Computed values

Calculations on Cd3Sn5S8 (Fmm2) with rev-vdW-DF2 yield a theoretical density of 4.965 g/cm3, an average nearest-neighbor distance of 2.644 Å, a lattice parameter a of 14.17 Å, a lattice parameter b of 14.20 Å, a lattice parameter c of 7.889 Å and an average S-site bond length (4 nearest neighbors) of 2.715 Å.

Calculations on GaAlBAs3 (P3m1) ((0001) biaxial strain, ε = +1.6%) with LDA yield a mean atomic volume of 19.8 Å³ per atom.